Simulation summary

* vacant O site in low-density amorphous InGaZnO4 (mass density 5.24 g/cm³), 168-atom sample no. 1: r²SCAN (remark: a learned potential made the glass; not checked against measurements; corrected for the glass's own relaxation) activation energy for long-range migration out of the deepest trap site, charge +2 1.33 eV
* oxygen vacancy (V_O) in amorphous indium gallium zinc oxide with In:Ga:Zn = 2:3:1, 174-atom sample no. 8: r²SCAN (remark: a learned potential made the glass; not checked against measurements; corrected for the glass's own relaxation) activation energy for long-range migration out of the deepest trap site, charge +2 1.18 eV